DFT results

DFT (r2SCAN) predicts that TiRuZn in I4mm has an abs(CQ) for Ru of 157 MHz, a highest pure quadrupole resonance frequency of ruthenium of 47.2 MHz, an EFG Vzz (Zn) of -3.62 ×10²¹ V/m², an EFG asymmetry (Zn) of 0.00, an abs(CQ) for Zn of 10.7 MHz and a highest pure quadrupole resonance frequency of zinc of 3.21 MHz.

r2SCAN+rVV10 predicts that CsPbBrCl2 in #127 has an abs(CQ) for Cl of 15.5 MHz and a highest pure quadrupole resonance frequency of chlorine of 7.78 MHz.